DFT results

Crystal  Symmetry  Method  Heat of formation [eV per atom]
Rh8Zn6Te  P4/mmm  r2SCAN  -0.38